defect chalcopyrite HgGa₂S₄ in I4̄; r²SCAN; constant-volume specific heat capacity at 298 K: 0.336 J g⁻¹ K⁻¹